{"compound": "Zn3SSe2", "space_group": "P3m1", "system": "neutral Cu interstitial, 24-atom cell", "method": "GGA-PBE", "largest displacement magnitude among host-lattice atoms [angstrom]": 0.189}
{"compound": "Ga4TeSe2S", "space_group": "P3m1, trigonal", "system": "neutral Ga self-interstitial, calculated in a cell of 32 atoms", "method": "PBE+D3(BJ)", "largest displacement magnitude among host-lattice atoms [angstrom]": 0.256}